First-principles data

Sr2Cu3O4Br2 in I4/mmm, +1% uniaxial strain along [001] | GGA-PBEsol (remark: doubtful) | D(E) averaged from about 0.4 eV below to about 0.4 eV above EF 0.249 states/eV per atom
Zn4CuMn3 in Im-3m | revPBE | D(E) averaged from about 0.4 eV below to about 0.4 eV above EF 0.506 states/eV per atom | maximum spin magnetic moment on a single atom 3.302 μB